Simulation summary

With DFT (LDA), we obtain for YHF (F-43m) an average volume per atom of 12.3 Å³/atom.
Calculations on Sn2Si3C2Ge3 (R3m) (-1.2% biaxial strain in the (0001) plane) with DFT (PBEsol) yield an out-of-plane strain normal to (0001) of 0.686 %.
Calculations on LaMnSi2 (Cmcm) with SCAN yield a calculated band-gap energy of 0.00 eV.
Calculations on γ-Li3AsO4 with DFT (LDA) yield an average volume per atom of 10.4 Å³/atom.
With DFT (r2SCAN), we obtain for cubic CsSnBr3 (Pm-3m) (-1% biaxial strain in the (110) plane) a D_calc of 4.138 g/cc, a mean NN distance of 3.142 Å, a shortest Cs–neighbor distance in the first coordination shell of 4.089 Å, a d_max from Cs to its first coordination shell of 4.169 Å and an out-of-plane strain normal to (110) of 0.919 %.
Calculations on Cu4In3GaO8 (P2/m) (+2% uniaxial strain along [100]) with DFT (PBEsol) yield an effective mass of electrons of 0.48 mₑ.
With PBE+D3(BJ), we obtain for WSeS (Cm) (+2% biaxial strain in the (001) plane) an elastic strain energy of 11.53 meV/atom and a mean in-plane stress σ∥ (positive = tensile) of 4.877 GPa.
Calculations on NbGe3 (Pm-3n) with PET-OMat-S (machine-learned potential) (remark: without LO-TO splitting) yield a top zone-centre optical mode of 256 1/cm.
Calculations on VO (I4/mmm) (at 8 GPa) with RPBE yield a DOS near EF (about ±0.4 eV) of 0.499 states/eV per atom and a highest spin magnetic moment among all atomic sites of 1.966 Bohr magnetons.
Calculations on Fe2Ni (I4/mmm) with DFT (PBE) yield a unit cell dimension a of 2.489 Å, a length of lattice vector c of 11.09 Å, a D_calc of 8.239 g/cc, a mean NN distance of 2.489 Å, a shortest Fe–neighbor distance in the first coordination shell of 2.489 Å and a d_max from Fe to its first coordination shell of 2.614 Å.
With DFT (PBEsol), we obtain for ScGaO3 (R32) a bulk modulus B0 of 202 GPa.
With DFT (PBE), we obtain for B2 TiRu (+2.4% uniaxial strain along [110]) (remark: without LO-TO splitting) a top zone-centre optical mode of 224 1/cm.